{"compound": "hydroxylated monoclinic ZrO2(-111) with 4.5 bridging OH/nm²", "system": "reaction OH* + CF3COOH → O2CCF3* + H2O (surface group's replacement), in-plane supercell area 1.33 nm²", "method": "RPBE//r2SCAN+rVV10", "remark": "not checked against measurements; a barrierless path may exist; a higher saddle may lie on the way; a lower path may exist; the product isn't quite the equation's; the saddle covers only a later part of the step; the saddle covers only part of the step", "ΔE‡_rev (adsorbed products) [eV]": 0.33}
{"compound": "α-cristobalite SiO2(101) with a single-silanol density of 4.9 nm⁻²", "system": "band of the antisymmetric Hf-Cl stretch of Cl bonded to Hf (one mode per cell) at the reacting site before the step O-HfCl3* + iPrOH → O-HfCl2(OiPr)* + HCl (earlier: HfCl4 binds at O-H and loses Cl as HCl), 1.6 nm² per periodic cell", "method": "r2SCAN+rVV10", "average bond length for the stretching mode [Å]": 2.367, "interatomic force constant along the bond axis, from the Cartesian Hessian [eV/Å²]": 12.0}
{"compound": "amorphous In-Zn oxide (In:Zn = 1:2)", "system": "O atom (bonded to 2 In and 2 Zn; 3.29 Å from the defect) at an O vacancy holding one H (charge +1; as H on metal; the missing O was bonded to 4 Zn; nearest metals Zn at 1.8 Å, Zn at 1.8 Å, Zn at 2.0 Å, Zn at 2.4 Å and Zn at 3.1 Å)", "method": "r2SCAN", "remark": "such values missed their lab check; a learned potential made the glass", "oxygen-17 quadrupolar coupling C_Q [MHz]": 1.35, "quadrupolar asymmetry": 0.89}
{"compound": "gaseous InMe2(OSiH3)", "system": "name: dimethyl(siloxo)indium", "method": "G0W0@ωB97X-D3(BJ)//ωB97X-D3(BJ)", "EB of occupied level 1 (numbered from the HOMO, degenerate levels grouped) [eV]": 9.9}
{"compound": "hafnon (HfSiO4)", "system": "P atom occupying a Si lattice site, charge -1, atom: O with 1 P at 1.57 Å and 2 Hf at 2.20 to 2.24 Å, 1.6 Å from the defect", "method": "r2SCAN", "ground-state Bader charge of O [e]": -1.46, "defect-induced change in the Bader charge on oxygen [e]": 0.02}
{"compound": "orthorhombic (Pca2_1) Hf0.5Zr0.5O2(001) ferroelectric capacitor with Ti-terminated TiN(111) electrodes at zero bias", "system": "t = 8 cation planes, cation-ordered alloy, rock-salt TiN strained to lattice-match the film, sharp single-domain model, P measured from the cubic fluorite phase, W substituted for the electrode metal in its first plane at the top interface, P directed toward the top interface", "method": "TASK on r2SCAN+rVV10 geometries", "remark": "the same calculation in HSE06 missed its lab check", "Schottky barrier for electrons ΦBn (P away from the contact) [eV]": 1.23, "conduction-band offset from the electrode Fermi level (P toward the interface) [eV]": 1.94, "hole barrier Φh at the interface with negative bound polarization charge [eV]": 4.12, "depth of the valence-band maximum below the electrode Fermi level (P toward the interface) [eV]": 3.40}
{"compound": "gaseous Cu(hfac)2⁺", "system": "cation of: bis(hexafluoroacetylacetonato)copper", "method": "ωB97M-V//ωB97X-D3(BJ)", "remark": "a ground state's spin is unsure", "spin degeneracy of the electronic ground state": 3}
{"compound": "(111) face of bare nickel", "system": "ordered monolayer of the alkyne C10H18 (R-C≡CH → RCC* + ½ H2, R = octyl)", "method": "optB88-vdW on rev-vdW-DF2 geometries", "remark": "this kind of calculation missed its lab check", "packing density with the lowest energy per molecule among 3.85, 4.81 and 5.5 [molecules/nm²]": 3.85}